Simulation summary

2H-MoSe₂ (P63/mmc) substitutionally doped with arsenic to 3.2×10²⁰ cm⁻³ (1% of the selenium sites), layered bulk crystal, periodic neutral dopants, pristine r2SCAN+rVV10 cell, no SOC by r2SCAN on r2SCAN+rVV10 geometries (remark: not checked against measurements) → host-core-aligned shift of the valence band maximum (VBM) with doping 0.041 eV, Bloch spectral weight of the VB edge 96 %, VBM weight on As 1.7 %, ΔE_CBM (doped minus undoped, host cores aligned) 0.014 eV, band-unfolding weight of the CBM state 99 %, As character of the CBM 0.1 %
bare monoclinic ZrO2(-111), C atom (in C5HF6O2; bonded to 3 F and C; one of 2 alike) of reacted hexafluoroacetylacetone (enol) (split into C5HF6O2 (on Zr) and H (on O)), coverage 0.75 per nm² by r2SCAN ΔSCF on r2SCAN+rVV10 geometries (remark: not checked against measurements; other products may be lower) → chemical shift of the carbon 1s binding energy relative to carbon bound to 3 F and C in Hhfac vapour, with its heavy neighbours 1.34, 1.34, 1.34 and 1.52 Å away -1.38 eV, initial-state part of the C 1s shift (relative to C bonded to 3 F and C in gaseous Hhfac, 1.34, 1.34, 1.34 and 1.52 Å from its heavy neighbours) -0.16 eV, final-state (screening) part of the C 1s shift (relative to C bonded to 3 F and C in gaseous Hhfac, 1.34, 1.34, 1.34 and 1.52 Å from its heavy neighbours) -1.22 eV
amorphous HfO₂ film surface carrying 6.7 fluorine atoms per nm², reaction Hf* + 4 F* + Hacac(g) → Hf vacancy + HfF3(acac)(g) + HF(g) at a top Hf atom (originally bonded to 5 F and 1 O), A = 1.19 nm² per surface cell by ωB97M-V//r2SCAN+rVV10 (remark: r2SCAN+rVV10 missed its lab check on which materials etch; one patch of a glass that a learned potential made; the surface is metastable, as it has a lower form) → overall energy of reaction per atom etched 4.11 eV
B2 LaMg [No. 221], after r2SCAN structural relaxation by HSE06 → Sharvin conductance per unit area through the (001) plane 0.397 ×10¹⁵ S/m², Sharvin conductance per unit area through the (110) plane 0.463 ×10¹⁵ S/m², Sharvin conductance per unit area through the (111) plane 0.490 ×10¹⁵ S/m²
reaction of [SbF₂(OH)₂]⁻ with HF in water to give [SbF₃(OH)]⁻ and H₂O by ωB97M-V/C-PCM//B3LYP-D4 with no outer waters (remark: not checked against measurements, and ωB97M-V/SMD's mean absolute error on binding constants is 8.1 log units) → decadic logarithm of K_eq at 25 °C 7.1
H/O/TiN(111) with a full O layer on the next-layer N sites and an H:O ratio of 1:3, H sitting on O, reaction O-H* + Si(nPr)(OMe)3 → O-Si(nPr)(OMe)2* + MeOH (Si(nPr)(OMe)3 = trimethoxy(propyl)silane), 0.93 nm² slab cell, gas phase at 10 Pa by transition-state theory on rev-vdW-DF2//r2SCAN+rVV10 (remark: this method missed its lab check on sticking probabilities) → log10(k_−1/s⁻¹) for the reverse step at 250 °C -0.1, base-10 logarithm of the reactive sticking coefficient, 250 °C -8.3
amorphous InGaZnO4 (cooled at 270 K/ps), O atom (bonded to 1 In and 3 Zn; 3.80 Å from the defect) at interstitial H (charge -1; as a hydroxyl; nearest metals Ga at 2.4 Å, In at 2.5 Å, Zn at 2.6 Å, In at 2.7 Å and Zn at 2.7 Å) by r²SCAN (remark: such values missed their lab check; a learned potential made the glass; it may ionize in a larger cell; metals trap two of the electrons, and in HSE06 such forms are almost never as stable as charge +1; includes a lasting rearrangement of the glass) → ¹⁷O quadrupolar coupling constant C_Q 2.35 MHz, asymmetry parameter of the nuclear quadrupole interaction 0.77
HfO2/nitrided SiO2 on Si(001), Si atom (bonded to 1 O at 1.71 Å and 2 Si at 2.45 Å; 0.0 Å from the defect's centre; at the Si/SiO2 interface at the channel's lower face) at a Si dangling bond (backed by two Si and one O) (charge -1; at the Si/SiO2 interface at the channel's lower face) in a stack by HSE06 (remark: one small model of the interface) → ground-state IAO charge of Si 0.23 e